We ran LAK + Landauer transport on Zn-decorated Σ3 (111)[1-10] STGB of BCC Mo (replacing Mo, 5.82 solute atoms per nm²) (remark: the same calculation in r2SCAN missed its lab check on pure metals' clean boundaries; the solute changed the boundary's structure; the functionals differ widely on the added resistance; may not be converged; the boundary changed form in its last relaxation) and found that its specific resistance added to the clean boundary's is 0.158 fΩ m², its specific resistance is 0.965 fΩ m², its mean electron reflection probability is 52.9 % and its Landauer conductance per area is 0.5479 ×10¹⁵ S/m².